Computed values

Crystal	System	Theory	⁷³Ge NQCC (eQV_zz/h) [MHz]	Local spin population from Voronoi analysis [electrons]
rutile germania	Va_O–F_O, charge 0, spin 1/2, about C2v symmetry, nucleus: Ge with 4 O at 1.87 to 1.99 Å, with the most spin, mean of 2 alike	DD-PBE0 on HSE06 geometries	54.9	0.271